First-principles data

Sc₅Y₂Cl₁₀ (#12) by r2SCAN -> net magnetic moment 0.05 μB per atom
NbAgCl₆ (#149) by vdW-DF-cx -> formation energy -1.19 eV per atom
Cr₅NaSe₈ (#12) by r2SCAN -> density 5.05 g/cm³, energy above competing phases 15 meV/atom, cohesive energy 3.66 eV/atom
Lu₃O₄F (#166) by HSE06 -> computed least direct gap 5.60 eV, density 9.48 g/cm³